Ag3OF [P21/c]
functional: r2SCAN
electron effective mass along b: 0.77 m_0
electron mass 18° off the c-axis: 1.1 m_0
conduction-band effective mass 18° off the bc-plane normal: 2.0 m_0

Sr3TeS2 [P-3m1]
functional: r2SCAN+rVV10
conduction-band effective mass parallel to the ab plane: 0.40 m_0
electron mass parallel to the c-axis: 0.42 m_0

PuH₂Br₆ [C2/c, no. 15]
functional: r2SCAN+rVV10
electron mass parallel to the c-axis: 14 m_0

V2O2F3 [Cc]
functional: r2SCAN+U
electron mass parallel to the c-axis: 3.7 m_0
electron effective mass along b: 9.5 m_0

Pb₂SBr₂ [Cmcm, no. 63]
functional: r2SCAN+rVV10
electron mass parallel to the a-axis: 0.30 m_0
electron effective mass along b: 0.40 m_0
electron mass parallel to the c-axis: 0.54 m_0

Mg₂Al₂S₅ [P-3m1, no. 164]
functional: r2SCAN+rVV10
conduction-band effective mass parallel to the ab plane: 0.35 m_0
electron mass parallel to the c-axis: 1.6 m_0

chalcopyrite CuBSe2 [I-42d]
functional: r2SCAN
conduction-band effective mass parallel to the ab plane: 0.37 m_0
electron mass parallel to the c-axis: 0.74 m_0

C22H12N2 [P21/c]
functional: r2SCAN+rVV10
electron effective mass along b: 1.8 m_0
electron mass parallel to the a-axis: 2.9 m_0
effective electron mass along c*: 14 m_0

BaCu₂SnS₄ [C2, no. 5]
functional: r2SCAN
electron effective mass along b: 0.27 m_0
conduction-band effective mass at 4° from [10−1]: 0.33 m_0
conduction-band effective mass at 23° from [101]: 0.59 m_0

C₈H₆EuNO₈ [P-1, no. 2]
functional: r2SCAN+rVV10
conduction-band effective mass at 6° from [111]: 6.7 m_0
conduction-band effective mass at 12° from [10−1]: 22 m_0

AgCrSnS₄ [Imma, no. 74]
functional: r2SCAN
electron mass parallel to the a-axis: 0.33 m_0
electron mass parallel to the c-axis: 0.39 m_0
electron effective mass along b: 0.48 m_0

Y₂MnO₂Se₂ [C2/m, no. 12]
functional: r2SCAN
conduction-band effective mass 9° off the bc-plane normal: 1.2 m_0
electron effective mass along b: 1.3 m_0
electron mass 9° off the c-axis: 1.4 m_0

RbKNaBP₂ [C2/m, no. 12]
functional: r2SCAN+rVV10
effective electron mass at 4° to the a direction: 0.59 m_0
electron effective mass along b: 1.8 m_0
electron effective mass at 4° from c*: 7.8 m_0

Y2Ag2USe6 [P-1]
functional: r2SCAN+rVV10
electron effective mass at 13° from the normal to the ac plane: 1.9 m_0
electron mass 21° off the c-axis: 2.4 m_0
conduction-band effective mass 20° off the bc-plane normal: 9.1 m_0

CaYAl₃O₇ [Cmm2, no. 35]
functional: r2SCAN
electron effective mass along b: 0.49 m_0
electron mass parallel to the a-axis: 0.49 m_0
electron mass parallel to the c-axis: 0.56 m_0

C₂H₈N₂O₃ [Pna2₁, no. 33]
functional: r2SCAN+rVV10
electron mass parallel to the c-axis: 10 m_0
electron mass parallel to the a-axis: 26 m_0